We ran vdW-DF-cx on Cu substituting for Bi in rhombohedral BiAlO3 (space group R3c) (1 in 8) and found that its net spin moment of the cell is 2 μB and its largest spin moment on one atom is 0.744 μB.
When a neutral oxygen vacancy defect (Va<sub>O</sub>) (site 1 of 3) in BeV<sub>2</sub>O<sub>6</sub> (space group #5) (supercell of 36 atoms) is calculated with r2SCAN+D3(BJ)-ATM, the net spin moment of the cell is 2 μB.